| crystal | symmetry | case | theory | remark | result |
|---|---|---|---|---|---|
| AlN(10-10) terminated by Al–NH2 and N–H groups (one per surface Al and N, respectively) | - | reaction N-H* + Ti(OiPr)4 → N-Ti(OiPr)3* + iPrOH (first ligand exchange), 0.93 nm² cell | rev-vdW-DF2//r2SCAN+rVV10 | r2SCAN+rVV10 missed its lab check on barriers; crowded by its periodic images | barrier height ΔE‡ referenced to the adsorbed reactant state 0.77 eV; ΔE‡ relative to separated reactants -0.29 eV; ΔE‡_rev (adsorbed products → TS) 0.09 eV |
| monoclinic ZrO2 | P21/c | Si on Zr's site next to Ta on Zr's site, charge -1, C1 symmetry, atom: the defect's Si, with 3 O as neighbours | HSE06 at r2SCAN's lattice | - | largest wavenumber from the one-atom partial Hessian (rest of the lattice frozen) 441 cm^-1 |
| Si (silicon) | - | substitutional aluminum atom complexed with a substitutional aluminum atom, net spin 1 μB at charge -1 and 0 μB at charge -2 | hybrid DFT (HSE06) | the pair isn't bound at some charges; such values missed their lab check | reorganisation energy λ for q = -1, starting at the q = -2 equilibrium geometry 0.18 eV; mean number of phonons emitted (Huang–Rhys factor) on relaxing in charge state -1 from the charge -2 geometry 6.4; effective phonon frequency ħΩ for charge state -1 in the -1/-2 configuration coordinate diagram 28 meV; reorganisation energy λ for q = -2, starting at the q = -1 equilibrium geometry 0.20 eV; mean number of phonons emitted (Huang–Rhys factor) on relaxing in charge state -2 from the charge -1 geometry 6.0; effective phonon frequency ħΩ for charge state -2 in the -1/-2 configuration coordinate diagram 32 meV |
| Mo(110), with half a layer of O in threefold hollows (2×1) | - | band of the Si-O stretch of O bonded to three Mo and Si (mixed with the symmetric Mo-O stretch of O bonded to three Mo and Si; one mode per cell) at the reacting site after the step SiMe3(NMe2) → SiMe3* + NMe2*, 1.1 nm² cell | r2SCAN+rVV10 | such values missed their lab check in r2SCAN+rVV10; the product may have lower forms | band position (harmonic approximation) 760 cm^-1; harmonic frequency ω of the deuterated analog (D for H) 765 cm^-1 |
| Si–Si bond cleavage by aqueous OH⁻ at the (111)-like SiH-Si corner site of the H-terminated Si10 cage cluster | - | 3 further explicit waters, etchant at 1 mol/L, associative path | PBE0-D3(BJ)/SMD//B3LYP-D4 | this method missed its lab check | Gibbs free energy of association of the separated reactants into the reactant complex at 25 °C 29.2 kJ mol⁻¹; free energy of the Si–O bond-forming transition state TS1 relative to the isolated reactants at 25 °C 60.0 kJ mol⁻¹; Gibbs free energy at 25 °C of adduct intermediate Int1 referenced to the infinitely separated reactants 35.0 kJ mol⁻¹; Gibbs free energy change at 25 °C from the separated reactants to the second intermediate, with the bond broken and a new group bonded to the central atom 32.1 kJ mol⁻¹; ΔG(TS3, H transfer) vs. separated reactants at 25 °C 58.7 kJ mol⁻¹; Gibbs free energy change from the separated reactants to the product complex at 25 °C -27.0 kJ mol⁻¹ |
| clean (11-20) face of InN | - | reaction Mg(C5H5)2(g) → MgC5H5* + C5H5* (dissociative adsorption; MgC5H5 goes to the N atom and C5H5 to the In atom) at two top atoms that face each other across a trough (bare In and bare N), 1.40 nm² cell | RPBE//r2SCAN+rVV10 | r2SCAN+rVV10 missed its lab check on barriers; a higher saddle may lie on the way; a lower path may exist; the saddle may be that of another motion | forward reaction barrier from the adsorbed state 1.13 eV; apparent activation energy (TS relative to the separated reactants) 0.89 eV; Ea,rev (from an intermediate) 0.77 eV |
| a shorted capacitor of polar (Pca21) Hf0.5Zr0.5O2 (111) between Rh(111) electrodes | - | 6 cation planes thick, ordered alloy, fcc Rh strained to fit the film, abrupt single-domain model, polarization counted from cubic fluorite, with 1 O removed for each outermost cation at its top interface | TASK on r2SCAN+rVV10 geometries | not checked against measurements; such voltages were far off in lab checks, mostly with the wrong sign | built-in potential Vbi (n-type Schottky barrier at the top electrode minus that at the bottom, at D = 0) -0.63 V |
| ZnO (zinc oxide) | - | osmium dopant on a zinc site, net spin 1 μB at charge +3 and 0 μB at charge +2 | HSE06 + one-dimensional multiphonon theory | other routes probably dominate; depends on where the coupling is taken; such values missed their lab check badly, and real capture can be far faster | direct multiphonon electron capture cross-section at 300 K, charge state +3 1.2e-16 cm²; direct multiphonon electron capture cross-section at 150 K, charge state +3 8.5e-17 cm²; direct multiphonon electron capture cross-section at 450 K, charge state +3 1.8e-16 cm²; electron trapping coefficient at 300 K via direct multiphonon emission, trap charge state +3 prior to capture 2.8e-09 cm³/s; local Arrhenius activation energy of the electron-capture cross-section σn at about 300 K, trap charge +3 before capture 0.02 eV |
| ferroelectric Pca2_1 Hf0.5Zr0.5O2(111) film sandwiched between Ru(0001) electrodes under short-circuit conditions | - | 6 cation planes thick, ordered alloy, hcp Ru strained to fit the film, single domain, polarization counted from cubic fluorite, with Ga in place of all the outermost cations and 1/2 O removed for each outermost cation at its top interface, polarized toward the top interface, at the interface that the polarization points toward | r2SCAN+rVV10 | not checked against measurements; an interface reacted | interlayer spacing between the last cation layer of the film and the first electrode layer 2.35 angstrom; buckling of the interfacial electrode plane 0.05 angstrom; σ_Bader (electrode half next to the interface) 1.08 e/nm²; average Bader charge of the film's outermost O atoms -1.08 e; maximum O–cation rumpling at the film's termination (positive for O outward) 1.26 angstrom |
| SiCH2CHCH2(ads) on the mixed Ni–Si termination of NiSi(010) (unit cell edges b < a < c) | - | - | rev-vdW-DF2 | - | d(C_ads–Si_surf), shortest 1.93 angstrom; d(Si_ads–Ni_surf), shortest 2.28 angstrom; minimum Si-Si bond length between adsorbate and surface 2.31 angstrom; r_max(C–H), adsorbate-internal bonds 1.11 angstrom; max. C-C bond length (adsorbate) 1.54 angstrom; C–Si bond length in the adsorbate 1.96 angstrom |
| intermediate of the gas-phase ligand exchange ScCp2Cl + Al(CH3)3 → Sc(CH3)Cp2 + Al(CH3)2Cl | - | singlet, with both the old and the new bonds | ωB97X-D3(BJ) | - | Sc-Cl internuclear distance for the bond broken in going from reactants to products 2.53 angstrom; MBO(Sc–Cl) for the bond broken during the reaction 0.60; Al-C internuclear distance for the bond broken in going from reactants to products 2.06 angstrom; MBO(Al–C) for the bond broken during the reaction 0.68; separation of the scandium and carbon atoms between which the reaction forms a bond 2.47 angstrom; Mayer bond order for the scandium–carbon bond established in the course of the reaction 0.49 |
| HfO2 | Pca21 | N on O's site next to Ti on Hf's site, charge 0, spin 1/2, on the O site with 3 Hf at a mean 2.10 Å, about C1 symmetry, nucleus: Ti with 1 N at 1.94 Å and 6 O at 2.03 to 2.28 Å, part of the defect, 1.94 Å from the atom with the most spin | r2SCAN on HSE06 geometries | this charge is never the stable one; the electron may be partly the host's own | Voronoi atomic spin population ρ -0.020 electrons |
| cubic BAs (boron arsenide) | F-43m | in tension along [210], other stresses relaxed | DFT (r2SCAN) | - | lateral strain ε_lat parallel to [001] at 15% axial extension -3.1 %; lateral strain ε_lat parallel to [001] at 17.5% axial extension -3.7 %; lateral strain ε_lat parallel to [001] at 20% axial extension -4.6 %; lateral strain ε_lat parallel to [001] at 22.5% axial extension -5.4 %; lateral strain ε_lat parallel to [001] at 25% axial extension -6.3 %; lateral strain ε_lat parallel to [001] at 27.5% axial extension -7.6 % |
| interstitial O atom in the vicinity of the a-ZrO2/a-Al2O3 interface | - | 5.1 Å into the amorphous Al2O3 from interface 2, bonded to 2 O at charge +2, bonded to 3 Al at charge -2 | hybrid DFT (HSE06) | one site in one model; the defect moves or rebonds away from this site; this method missed its lab check | A_iso(17O) of the atom with the highest spin population, q = -1 -48.3 MHz |
| the aqueous oxidation of the Ge-Ge bond of Ge(OH)F2-GeH3 (a cluster model of germanium) by H2O2 | - | 3 further explicit waters, etchant at 1 mol/L, multistep oxidation | ωB97M-V/SMD//B3LYP-D4 | this method missed its lab check; B3LYP-D4 and ωB97M-V disagree, so the saddle may be misplaced; a lower path may exist; ωB97M-V's barriers for Ge and SiGe are far above those from measured etch rates | activation free energy at 25 °C (largest rise from the reactants or any earlier minimum) 111.1 kJ mol⁻¹; log10 of the Eyring rate constant per bond (s⁻¹) at 25 °C and 1 M etchant -6.7; base-10 logarithm of the second-order rate constant per bond in L/(mol·s) from the Eyring equation at 25 °C and infinite dilution -6.7 |
| adsorbate-free W(110) | - | reaction AlMe2(OiPr) → AlMe(OiPr)* + Me* (dissociative adsorption), 1.13 nm² cell | r2SCAN+rVV10 | - | ZPE shift of the initial-state adsorption energy (before reaction) -0.01 eV; zero-point energy correction to the reaction energy from the separated reactants to the product -0.02 eV |
| homogeneous gas-phase protolytic reaction between RuF5 and HCl producing RuClF4 and HF | - | - | CCSD(T)//ωB97X-D3(BJ) | the same calculation in ωB97M-V missed its lab check on activation energies; its basis overbinds saddles with such heavy atoms, so the barrier is probably too low | ΔH‡(298 K) from separated reactants on the quartet surface -56.6 kJ mol⁻¹ |
| tetragonal Al3Ru2 | I4/mmm | vacancy-mediated lanthanum diffusion, on Ru's site, paired with a vacancy of Ru | optB86b-vdW on r2SCAN geometries | not checked against measurements; activation energies built on it missed their lab check | Em in the (001) plane 3.86 eV; upper bound on the barrier to 3D long-range migration, Em 7.88 eV; energy of the highest solute–vacancy exchange transition state above the lowest-energy solute–vacancy pair 3.86 eV |
| cubic InAs (indium arsenide) | F-43m | under a constant hydrostatic pressure of 8 GPa, in shear on (111) along [11-2], other stresses relaxed, stress and strain counted from the hydrostatic state | RPBE | not checked against measurements | theoretical strength in shear τth (first local maximum of the Cauchy stress) 2.11 GPa; critical engineering shear strain at the stress peak 24.5 % |
| low quartz (silica) | - | magnesium dopant on a silicon site complexed with a sulfur dopant on an oxygen site, charge -1, spin 1/2, about C1 symmetry, nucleus: O with 2 Si at 1.61 Å, 3.08 Å from the atom with the most spin | r2SCAN on HSE06 geometries | - | ¹⁷O nuclear quadrupole coupling e²Qq/h -4.86 MHz; Voronoi atomic spin population ρ 0.011 electrons |
| TaN(100) (cubic, clean, distorted) | - | F atom (bonded to C; F-C 1.35 Å; one of 2 alike) of intact adsorbed hexafluorobutadiene, coverage 0.65 per nm² | r2SCAN ΔSCF on r2SCAN+rVV10 geometries | its lab check passed, but had no case like this; the thin slab distorts; the surface is metastable, as it has a lower form; the slab is probably too thin, so it may be 0.4 eV off; at best metastable, as a reacted form is lower | F 1s core-level binding energy relative to EF (calibrated against one experimental peak) 687.30 eV |
| tetragonal MoSi2 (molybdenum disilicide) | I4/mmm | stoichiometric crystal | r2SCAN + transition-state theory with r2SCAN vibrations | this method missed its lab check on diffusion in compounds; a lower path may exist; uses lower magnetic states in which it wasn't relaxed; may not be converged with the cell's size | activation energy for net-transport (non-tracer) diffusion of whole formula units along the c axis at 300 °C 8.91 eV; common logarithm of the c-axis net-transport diffusivity (not the tracer value) of whole formula units in cm²/s at 100 °C -117.1; common logarithm of the c-axis net-transport diffusivity (not the tracer value) of whole formula units in cm²/s at 300 °C -75.1; common logarithm of the c-axis net-transport diffusivity (not the tracer value) of whole formula units in cm²/s at 400 °C -63.5; frequency factor D0 for net mass transport of complete formula units along [001], not tracer diffusion 2000 cm²/s; diffusional activation volume, net transport of stoichiometric formula units rather than tracer, c direction 1.66 atomic volumes |
| GaN(0001)-2×2, N adatom structure, H-covered | - | reaction SiH2Cl2(g) + H* → SiH2Cl* + HCl(g) (exchange with a surface group; the molecule's Cl atom bonds to the surface group's H atom, and the rest of the molecule stays on the surface) at a surface N adatom, 1.05 nm² cell | HSE06-D3(BJ)//r2SCAN+rVV10 | not checked against measurements | E_ads before reaction (negative = bound) -0.51 eV; reaction energy from separated reactants to separated products -0.29 eV; ΔE_rxn from the separated reactants to the adsorbed products, prior to desorption -0.75 eV; energy cost of desorbing the gaseous product from the surface 0.46 eV |
| Hf substituting for N in free-standing single-layer h-BN | - | - | r2SCAN+rVV10+SOC | the same atoms are lower as another defect; the conduction band edge is a weakly bound state; such values missed their lab check | Ec − ε(0/+) 4.32 eV; Ec − ε(−/0) 1.75 eV |
| GaP (gallium phosphide) | - | chromium dopant on a gallium site, charge 0, spin 3/2, about C3v symmetry, nucleus: P with 4 Ga at 2.36 to 2.37 Å, 5.93 Å from the atom with the most spin, mean of 6 alike | DD-PBE0 on HSE06 geometries | the isotropic part lacks core polarization | isotropic ³¹P hyperfine coupling constant -1.24 MHz; dipolar ³¹P hyperfine coupling T (A∥ = A_iso + 2T) -1.35 MHz |
| alpha-quartz GeO2 | P3121 | Y on Ge's site, net spin 1 μB at charge 0 and 0 μB at charge -1 | DFT (r2SCAN) | the same atoms are lower as another defect | configuration coordinate displacement ΔQ for the 0/-1 transition 7.99 amu^½ Å; largest shift in atomic position between the relaxed 0 and -1 charge states 0.64 angstrom |
| polar orthorhombic (Pca21) Hf0.5Zr0.5O2 with uncompensated vacancies on 3.12% of the O sites | - | clamped to the polar phase's (001) plane at -2% biaxial strain, in its own lowest orientation, one quasi-random Hf16Zr16O62 cell | r2SCAN+rVV10 | not checked against measurements | smallest pseudocubic lattice constant 4.940 angstrom; median of the three pseudocubic lattice parameters 5.142 angstrom; long-axis lattice parameter of the pseudocubic cell 5.261 angstrom |
| the gas-phase abstraction Al(C2H5)3 + F → Al(C2H4)(C2H5)2 + HF | - | - | r2SCAN-D4//ωB97X-D3(BJ) | - | heat of reaction ΔH at 298 K -215.4 kJ mol⁻¹ |
| transition state of the gas-phase oxidative addition Rh(MeCp) + CH3OH → RhH(CH3O)(MeCp) | - | singlet path | ωB97X-D3(BJ) | - | magnitude of ν_imag 1284 cm^-1; rhodium–carbon interatomic distance for the additional bond joining the reactants 2.33 angstrom; Mayer bond order of the additional Rh–C bond between the two reactants 0.23; rhodium–hydrogen interatomic distance for the additional bond joining the reactants 1.88 angstrom; Mayer bond order of the additional Rh–H bond between the two reactants 0.22; q_Hirshfeld (first reactant fragment) 0.11 e |
| amorphous oxide with a metal composition of In:Ga:Zn = 1:3:2 | - | O atom (bonded to 1 In and 3 Zn; to 1 In and 2 Zn without the defect; 3.78 Å from the defect) at an O vacancy holding one H (charge -1; as H on metal; the missing O was bonded to 2 Ga and 1 Zn; nearest metals Ga at 1.5 Å, Ga at 1.7 Å, Zn at 2.3 Å, Ga at 3.2 Å and Ga at 3.3 Å) | HSE06 on r2SCAN geometries | such values missed their lab check; a learned potential made the glass; metals trap two of the electrons, and in HSE06 such forms are almost never as stable as charge +1 | oxygen-17 quadrupolar coupling C_Q -2.89 MHz |
| zinc-blende GeSi | - | strontium dopant on a silicon site, ordered model, neutral, Sr relaxed off the site, like an interstitial beside a vacancy | r2SCAN + T-matrix | not checked against measurements; rough, as its electronic state depends on the k-points; the real, disordered material conducts heat much less well; rough, as an atom is too loosely held to be harmonic; sensitive to a small gap between the defect's levels | lowest resonance frequency of phonon scattering from scattering phase shifts, sharp and broad resonances alike 0.92 THz |
| monoclinic P21/c Hf0.5Zr0.5O2 with 3.12% anion-site N doping and 1.56% of O sites vacant for charge compensation | - | clamped to the polar phase's (111) plane at +2% biaxial strain, in its own lowest orientation, one quasi-random Hf16Zr16O61N2 cell | DFT (r2SCAN) | not checked against measurements | direction-averaged clamped-strain static permittivity 20.0; out-of-plane static dielectric constant (constant strain, long axis ~55° and twofold axis ~55° from the film normal, normal inside the obtuse angle) 20.9; mean electronic dielectric constant 4.91; lowest principal static dielectric constant at constant strain 16.9; intermediate principal component of the static permittivity tensor (clamped) 21.2; maximum principal value of the clamped static dielectric tensor (constant strain) 21.9 |